Simulation summary

Task: estimate the r2SCAN result for AcPtAl [P213].
Answer: theoretical density 9.70 g/cm^3, decomposition energy (negative if stable) -47 meV/atom, cohesive energy (E_coh) 5.38 eV/atom and N(EF) 0.33 per eV per atom

Q: What does PBEsol give for CoV2Se4 [C2/m]?
A: The calculated energy band gap is 0.00 eV.

Q: What does r2SCAN give for the A15 Ta3Sb (210) surface?
A: The surface energy per unit area is 2.27 J m-2.

Task: estimate the r2SCAN result for ScFe6Ga6 [Immm].
Answer: heat of formation -0.28 eV/atom

Q: What does r2SCAN give for the (10-11) surface of Ti4GaN2 [P63/mmc]?
A: The electron work function is 3.76 eV.

Q: What does r2SCAN+rVV10, averaged at 300 K give for BeO [Pm-3n]?
A: The average effective mass of holes is 1.08 m₀.

Q: What does a learned potential, on slabs that it relaxed and DFT didn't give for Li3IrO4 [Cmmm]?
A: The area-weighted surface energy of the Wulff shape (MLIP-relaxed slabs, no DFT relaxation) is 1.148 J m-2, the percentage area of the dominant form in the equilibrium habit, from slabs optimised with a machine-learned interatomic potential and not DFT is 34 %, the flatness of the equilibrium crystal shape from slabs relaxed with a machine-learning potential rather than DFT is 1.27, the elongation of the Wulff polyhedron based on surface slabs relaxed by a machine-learned force field instead of DFT is 1.11 and the Wulff shape sphericity (MLIP-relaxed slabs, no DFT relaxation) is 0.91.

Q: What does r2SCAN give for Li3Pd5 [Cmmm]?
A: The heat of formation is -0.31 eV/atom.

Task: estimate the HSE06 result for tetragonal perovskite SrTaO2N.
Answer: net magnetization 0.00 μ_B/atom

Q: What does r2SCAN give for GaSb (elements: metals)?
A: The minimum anti-site pair energy is 1.39 eV.

Q: What does r2SCAN give for Mn3Pd5Sn2 [R-3m]?
A: The G is 30 GPa and the E is 83 GPa.

Task: estimate the r2SCAN+rVV10 result for Ge2SiSe6 [I-42d].
Answer: bulk elastic modulus 24 GPa